Calculated properties

Within r2SCAN meta-GGA, a dilute Ge solute in L10 PdMn (remark: it replaces Mn) is found to have a solution energy E_sol at solute saturation of 0.68 eV and a ΔV on adding the solute of 1.4 Å³ per solute atom.
Within r2SCAN meta-GGA, a dilute Ga solute in Pd2SrSb2 in P4/nmm, No. 129 (remark: it replaces Sb) is found to have a solution energy E_sol at solute saturation of 0.23 eV and a ΔV on adding the solute of -9.8 Å³ per solute atom.
Within r2SCAN meta-GGA, a dilute Bi solute in Cu3Au-type Mn3Ge (remark: it replaces Ge) is found to have a solution energy E_sol at solute saturation of 1.31 eV and a ΔV on adding the solute of 16.5 Å³ per solute atom.
A dilute Cr solute in ZnCaGe in P63/mmc, No. 194 was studied in r2SCAN meta-GGA (remark: it replaces Zn), where its solution energy E_sol at solute saturation equals 0.76 eV, its ΔV on adding the solute equals 5.6 Å³ per solute atom and its impurity moment μ_imp equals 3.5 Bohr magnetons.
A dilute Al solute in Sn6Mn6Hf in P6/mmm, No. 191 was studied in r2SCAN meta-GGA (remark: it replaces Sn), where its solution energy E_sol at solute saturation equals 0.20 eV and its ΔV on adding the solute equals -6.1 Å³ per solute atom.
Within r2SCAN meta-GGA, a dilute Mn solute in B2 RhFe in Pm-3m, No. 221 (remark: it replaces Fe) is found to have a solution energy E_sol at solute saturation of -0.03 eV, a ΔV on adding the solute of 2.0 Å³ per solute atom and an impurity moment μ_imp of 3.9 Bohr magnetons.
Within r2SCAN meta-GGA, a dilute Al solute in NiVP in Pnma, No. 62 (remark: it replaces P) is found to have a solution energy E_sol at solute saturation of 1.01 eV and a ΔV on adding the solute of 3.6 Å³ per solute atom.
Within r2SCAN meta-GGA, a dilute Sr solute on V's site in rock-salt VN in Fm-3m is found to have a solution energy E_sol at solute saturation of 4.14 eV and a ΔV on adding the solute of 14.1 Å³ per solute atom.
Within r2SCAN meta-GGA, a dilute Al solute in Pd2CaP2 in I4/mmm, No. 139 (remark: it replaces P) is found to have a solution energy E_sol at solute saturation of 0.90 eV and a ΔV on adding the solute of 4.9 Å³ per solute atom.
A dilute Ca solute in PdScGe in P-62m, No. 189 was studied in r2SCAN meta-GGA (remark: it replaces Sc), where its solution energy E_sol at solute saturation equals 0.45 eV and its ΔV on adding the solute equals 6.3 Å³ per solute atom.
Within r2SCAN meta-GGA, a dilute Mn solute in Cu3Au-type Pt3Ti (remark: it replaces Ti) is found to have a solution energy E_sol at solute saturation of -0.44 eV, a ΔV on adding the solute of -0.5 Å³ per solute atom and an impurity moment μ_imp of 4.3 Bohr magnetons.
A dilute Zr solute in RhY2Si2 in C2/m, No. 12 was studied in r2SCAN meta-GGA (remark: it replaces Y), where its solution energy E_sol at solute saturation equals 0.31 eV, its ΔV on adding the solute equals -7.3 Å³ per solute atom and its impurity moment μ_imp equals 0.1 Bohr magnetons.